DFT results

An isolated sheet of TaSe2 (uniaxially strained by +3% along a shortest lattice vector, transverse dimensions unchanged) was studied in GGA-PBEsol, where its D(E) averaged from about 0.2 eV below to about 0.2 eV above E_F equals 0.786 states/eV per atom, its energy difference ΔE with respect to the unstrained lattice equals 8.999 meV atom⁻¹ and its uniaxial stress (tension positive) equals 2.838 N/m.
Within GGA-PBEsol, Ta2CN in No. 187 (uniaxially strained by +1.2% along [0001]) is found to have a D(E) averaged from about 0.2 eV below to about 0.2 eV above E_F of 0.531 states/eV per atom and a mean Fermi velocity ⟨v_F⟩ of 3.826 10⁵ m/s.